Simulation summary

cubic Ag1 Ca1 Pt4 (space group F-43m, #216), neutral Pt vacancy, simulation box of 24 atoms / BLYP / DOS within ~0.4 eV of EF: 0.564 states/eV per atom
antifluorite Mg2C / hybrid DFT (HSE06) / incompressibility: 100 GPa; vs experimental value: bulk modulus 87 GPa (cubic)